We ran r2SCAN on the (110) surface plane of Sc2UO6 (P42/mnm) and found that its specific surface energy is 1.02 J/m^2.
We ran r2SCAN on the (312) surface plane of Ti4Ni4Si7 (I4/mmm) (NSP calculation) and found that its specific surface energy is 1.92 J/m^2.
When the (10-11) surface plane of GaZr3N2 (P63/mmc) is calculated with r2SCAN, the specific surface energy is 1.79 J/m^2.
When the (20-21) surface plane of LuMgAg (P-62m) is calculated with r2SCAN, the specific surface energy is 1.12 J/m^2.
We ran r2SCAN on the (0001) surface plane of rosiaite-type calcium metaantimonate and found that its specific surface energy is 0.92 J/m^2.
When the (10-2) surface plane of lithium trivanadate (P21/m) is calculated with r2SCAN (remark: perhaps lowered by a distortion), the specific surface energy is 0.40 J/m^2.
When the (14-50) surface plane of Gd3Pd4 (R-3) is calculated with r2SCAN, the specific surface energy is 1.12 J/m^2.
We ran r2SCAN on the (111) surface plane of MnFe6Si (Cmmm) and found that its specific surface energy is 2.42 J/m^2.
We ran r2SCAN on the (105) surface plane of Cu2HgSiS4 (I-42m) and found that its specific surface energy is 0.47 J/m^2.
We ran r2SCAN on the (102) surface plane of Li4SrPt (Pmma) and found that its specific surface energy is 0.51 J/m^2.
We ran r2SCAN+rVV10 on the (11-20) surface plane of hexagonal Laves phase MoBe2 and found that its specific surface energy is 3.51 J/m^2.
When the (103) surface plane of Er3TlS (Pnma) is calculated with r2SCAN, the specific surface energy is 1.10 J/m^2.
When the (01-12) surface plane of Bi3In3Se8 (R-3m) is calculated with r2SCAN+rVV10, the specific surface energy is 0.32 J/m^2.
We ran r2SCAN on the (101) surface plane of lanthanum titanium oxynitride (I212121) and found that its specific surface energy is 1.48 J/m^2.
We ran r2SCAN on the (110) surface plane of Gd4Co3Ga16 (P4/mmm) and found that its specific surface energy is 1.31 J/m^2.
We ran r2SCAN on the (11-1) surface plane of Sc8OsPt2 (C2/m) and found that its specific surface energy is 1.38 J/m^2.
When the (0001) surface plane of HoRh3Ge7 (R-3c) is calculated with r2SCAN+rVV10, the specific surface energy is 1.47 J/m^2.
When the (010) surface plane of WMo3 (Ibam) is calculated with r2SCAN (remark: perhaps lowered by a distortion), the specific surface energy is 2.60 J/m^2.
We ran r2SCAN on the (301) surface plane of Mg2Ga5 (I4/mmm) and found that its specific surface energy is 0.79 J/m^2.
When the (11-23) surface plane of Sr2Rh2Cu15 (R-3m) is calculated with r2SCAN, the specific surface energy is 1.33 J/m^2.
When the (103) surface plane of Y4Co3Ga16 (P4/mmm) (NSP calculation) is calculated with r2SCAN, the specific surface energy is 1.32 J/m^2.
We ran r2SCAN+rVV10 on the (31-1) surface plane of Ho4MgS7 (C2/m) and found that its specific surface energy is 0.79 J/m^2.
When the (10-2) surface of Mg2CdZn2Te5 (C2) is calculated with r2SCAN+rVV10, the specific surface energy is 0.43 J/m^2.
When the (001) surface plane of Sc4AsS3 (I4/mmm) is calculated with r2SCAN, the specific surface energy is 0.63 J/m^2.